DFT results

r2SCAN+rVV10 run on C13H15Cl2NO2 in P-1 finished: elastic constant (C45) = 1.2 GPa, elastic constant (C46) = 0.2 GPa, elastic constant (C56) = 2.7 GPa
r2SCAN+U run on Cl₄FeNa₂ in Pbam finished: elastic constant (C44) = 18.5 GPa, elastic constant (C55) = 11.2 GPa, elastic constant (C66) = 16.1 GPa
r2SCAN meta-GGA run on CoFeSi₂ in Cm finished: elastic constant (C46) = -2.9 GPa
r2SCAN meta-GGA run on Ge₂La₂Pd in C2/m finished: elastic constant (C46) = -8.5 GPa
r2SCAN meta-GGA run on AgHfMo in P4/nmm finished: elastic constant (C11) = 267 GPa, elastic constant (C12) = 118 GPa, elastic constant (C13) = 123 GPa, elastic constant (C33) = 211 GPa, elastic constant (C44) = 75.0 GPa, elastic constant (C66) = 77.4 GPa
r2SCAN meta-GGA run on FN₅Y₆ in C2/m finished: elastic constant (C44) = 110 GPa, elastic constant (C55) = 111 GPa, elastic constant (C66) = 106 GPa, elastic constant (C15) = -4.9 GPa, elastic constant (C25) = 9.5 GPa, elastic constant (C35) = 1.1 GPa
r2SCAN meta-GGA run on InLa₂Rh₂ in P4/mbm finished: elastic constant (C11) = 112 GPa, elastic constant (C12) = 74.0 GPa, elastic constant (C13) = 70.3 GPa, elastic constant (C33) = 119 GPa, elastic constant (C44) = 30.5 GPa, elastic constant (C66) = 29.3 GPa
r2SCAN+rVV10 run on In₂P₆Sr₅ in Pbam finished: elastic constant (C44) = 33.6 GPa, elastic constant (C55) = 33.0 GPa, elastic constant (C66) = 36.4 GPa
r2SCAN meta-GGA run on As₂CaFeNi in I4̄m2 finished: elastic constant (C11) = 154 GPa, elastic constant (C12) = 41.1 GPa, elastic constant (C13) = 54.6 GPa, elastic constant (C33) = 57.5 GPa, elastic constant (C44) = 27.2 GPa, elastic constant (C66) = 35.9 GPa
r2SCAN+U run on Cr₃O₂₄P₆W in P1 finished: elastic constant (C44) = 49.5 GPa, elastic constant (C55) = 48.1 GPa, elastic constant (C66) = 61.8 GPa, elastic constant (C14) = -1.8 GPa, elastic constant (C15) = 1.9 GPa, elastic constant (C16) = 0.1 GPa
r2SCAN+rVV10 run on AgBa₂NPt in P4/mmm finished: elastic constant (C11) = 97.0 GPa, elastic constant (C12) = 22.7 GPa, elastic constant (C13) = 38.1 GPa, elastic constant (C33) = 234 GPa, elastic constant (C44) = 21.8 GPa, elastic constant (C66) = 16.4 GPa
r2SCAN meta-GGA run on TeTi₃ in I4̄ finished: elastic constant (C11) = 160 GPa, elastic constant (C12) = 124 GPa, elastic constant (C13) = 70.2 GPa, elastic constant (C33) = 203 GPa, elastic constant (C44) = 43.9 GPa, elastic constant (C66) = 57.0 GPa
r2SCAN meta-GGA run on B₁₀CoSr₂ in Pbam finished: elastic constant (C11) = 335 GPa, elastic constant (C12) = 97.6 GPa, elastic constant (C13) = 41.2 GPa, elastic constant (C22) = 347 GPa, elastic constant (C23) = 38.2 GPa, elastic constant (C33) = 405 GPa
r2SCAN meta-GGA run on RhSnTe in P2₁/c finished: elastic constant (C44) = 56.6 GPa, elastic constant (C55) = 52.9 GPa, elastic constant (C66) = 76.4 GPa, elastic constant (C15) = 6.1 GPa, elastic constant (C25) = -12.7 GPa, elastic constant (C35) = -22.3 GPa
r2SCAN meta-GGA run on Co₂Cu₃Hf₃ in P6̄2m finished: elastic constant (C11) = 213 GPa, elastic constant (C12) = 91.8 GPa, elastic constant (C13) = 115 GPa, elastic constant (C33) = 215 GPa, elastic constant (C44) = 72.7 GPa
r2SCAN meta-GGA run on CaLa2Ni6 in P6/mmm finished: elastic constant (C11) = 155 GPa, elastic constant (C12) = 86.6 GPa, elastic constant (C13) = 57.0 GPa, elastic constant (C33) = 113 GPa, elastic constant (C44) = 28.7 GPa